Relaxed structures from a DFT study of the gas-phase ligand exchange SiBr2(CH3)2 + Al(CH3)3 → SiBr(CH3)3 + Al(CH3)2Br

They can include metastable forms and fragments. Learned potentials proposed many of the starting structures.

The products' complex (1 Al, 2 Br, 5 C, 15 H and 1 Si atoms, singlet), relaxed in ωB97X-D3(BJ):
24
pbc="F F F"
C 0.876 -2.485 0.924
H 1.897 -2.458 1.332
H 0.63 -3.53 0.673
H 0.176 -2.136 1.696
Si 0.742 -1.438 -0.596
C 2.045 -1.835 -1.859
H 1.997 -1.143 -2.714
H 1.892 -2.859 -2.237
H 3.054 -1.78 -1.423
Br -1.803 -0.009 2.182
Br 1.292 0.693 0.069
Al -0.869 1.803 1.089
C -0.955 -1.356 -1.328
H -1.23 -2.357 -1.703
H -1.697 -1.054 -0.575
H -0.992 -0.65 -2.171
C -1.806 2.315 -0.54
H -2.11 1.45 -1.15
H -2.726 2.871 -0.287
H -1.188 2.976 -1.172
C 0.058 3.05 2.262
H 0.698 3.751 1.699
H 0.691 2.526 2.996
H -0.668 3.656 2.832

The reactants' complex (1 Al, 2 Br, 5 C, 15 H and 1 Si atoms, singlet), relaxed in ωB97X-D3(BJ):
24
pbc="F F F"
C 0.356 1.931 2.316
H 0.961 2.832 2.504
H -0.406 2.162 1.556
H -0.148 1.646 3.251
Si 1.447 0.567 1.726
C 2.358 0.881 0.154
H 1.654 1.123 -0.655
H 2.942 -0.003 -0.14
H 3.047 1.728 0.296
Br 0.169 -1.269 1.452
Br 2.88 0.026 3.319
Al -1.03 -0.908 -0.981
C -1.486 1.003 -0.837
H -0.625 1.693 -0.851
H -2.114 1.282 -1.703
H -2.086 1.222 0.063
C 0.459 -1.459 -2.139
H 0.896 -2.419 -1.814
H 1.28 -0.727 -2.208
H 0.089 -1.618 -3.169
C -2.437 -2.218 -0.586
H -3.059 -1.925 0.276
H -3.118 -2.325 -1.45
H -2.031 -3.224 -0.379
